DFT results

Task: estimate the HSEsol result for Cu4AgAl5 (P4/mmm) (remark: doubtful: it relaxed to a cell whose proportions differ from the given one's by over 8%).
Answer: theoretical electronic band gap 0.0 eV

Q: What does GW (G0W0 from r2SCAN) give for Sr2Sc2Se5 (Ima2)?
A: The theoretical electronic band gap is 2.8 eV.

Task: estimate the r2SCAN+D3(BJ) result for W2TiS5Te (Cm) (+1% biaxial strain parallel to (001), zero out-of-plane strain).
Answer: theoretical electronic band gap 0.3 eV

Q: What does HSE06 give for PbZn5S6 (P3m1)?
A: The theoretical electronic band gap is 1.3 eV.

Q: What does PBEsol+DMFT give for NbWGe (P4/nmm)?
A: The theoretical electronic band gap is 0.0 eV.

Task: estimate the HISS result for NiCo4Ge2 (R-3m) (+1.5% biaxial strain in the (0001) plane, other dimensions held).
Answer: theoretical electronic band gap 0.0 eV

Q: What does PBEsol give for Ti2Ru4Ni2Al3Si (I4mm) (-3% biaxial strain parallel to (001), zero out-of-plane strain)?
A: The theoretical electronic band gap is 0.0 eV.

Task: estimate the evGW@r2SCAN result for silver bismuth telluride (AgBiTe2) (R3m).
Answer: theoretical electronic band gap 0.8 eV
In experiments on AgBiTe2 (rocksalt (B1), Fm-3m), the band gap is 0.3 eV.